Simulation summary

Crystal	Space group	System	Theory	Remark	Result
Sc₃Ir₃Ge₂B	P6̄2m, hexagonal	-	the bands' velocities (r2SCAN, with PBEsol's spin-orbit correction)	-	Drude plasma frequency from r2SCAN, SOC-corrected where applicable 4.78 eV
Sc₃GaO₆ (scandium gallium oxide)	R3̄, rhombohedral	-	HSE	-	net spin moment 0.00 Bohr magnetons per atom
Gd₂SiI₂	P3̄m1, trigonal	-	r²SCAN	-	bulk modulus B 18 GPa
Sr₄ZrN₄ (strontium zirconium nitride)	P1̄, triclinic	-	derived from AMSET without the carriers' screening of phonons (r2SCAN's bands fitted to HSE06's, with spin-orbit coupling), and from the phonons' Boltzmann equation (r2SCAN)	-	peak p-type ZT at 600 K with the lattice thermal conductivity scaled from 300 K 0.064
Sr₂ZrO₄ (strontium zirconium oxide)	P4₂/ncm, tetragonal	-	HSE	-	computed E_g^dir 5.01 eV
Tl₃NbSe₄ (thallium niobium selenide)	I4̄3m, cubic	start: r²SCAN	GW (G₀W₀@r2SCAN)	-	computed E_g 2.98 eV
Ba₃Ge₂P₄	P2₁/c, monoclinic	-	r2SCAN+rVV10	without LO-TO splitting	ω_max(Γ) 331 cm-1
wolframite-type MgWO₄	-	temperature: 300, grain: 20	Boltzmann equation in PBEsol	-	average lattice thermal conductivity at 300 K from the Boltzmann transport equation (PBEsol) 6.94 W m⁻¹ K⁻¹; lattice thermal conductivity along the least conductive direction at 300 K (BTE, PBEsol) 4.90 W m⁻¹ K⁻¹; PBEsol-BTE phonon thermal conductivity anisotropy factor (maximum/minimum) at T = 300 K 1.96; average phonon linewidth-to-frequency ratio at 300 K from the Boltzmann transport equation with PBEsol 1.70 %; relative contribution of phonon coherences to the lattice thermal conductivity at 300 K (BTE, PBEsol) 5.00 %; directionally averaged κ_L at 300 K for 20 nm grains from the PBEsol phonon BTE 3.36 W m⁻¹ K⁻¹